| Compound | Case | Method | new Si-Ge bond length in the product [Å] | new F-Ge bond length in the product [Å] |
|---|---|---|---|---|
| otherwise H-covered Ge(001) with a (2×1) reconstruction | reaction SiF4(g) → SiF3* + F* (dissociative adsorption) at the two atoms of one dimer (bare Ge and bare Ge), surface supercell of 2.56 nm² | r2SCAN+rVV10 | 2.35 | 1.76 |